Calculated properties

Q: What does MS0 give for At3CsRb2 (space group #164)?
A: The orientationally averaged effective hole mass (harmonic average) is 1.122 m₀.

Task: estimate the mBEEF result for AlHfIrRu (space group #216) (remark: doubtful: the gap is so narrow that the bands may be inverted).
Answer: orientationally averaged effective hole mass (harmonic average) 0.099 m₀

Q: What does DFT-r2SCAN give for Ba3OS2Se2Si (space group #8) (remark: doubtful)?
A: The orientationally averaged effective hole mass (harmonic average) is 0.793 m₀.

Task: estimate the DFT-r2SCAN result for LiNaSe (space group #216).
Answer: orientationally averaged effective hole mass (harmonic average) 0.782 m₀